DFT results

1. Mo3CrCo2B4 in C2, No. 5: DFT-r2SCAN magnetic moment per atom 0.1 μB per atom
2. Pa2VO6 in C2/m, No. 12: r²SCAN+rVV10 formation energy from the elements -3.5 eV atom⁻¹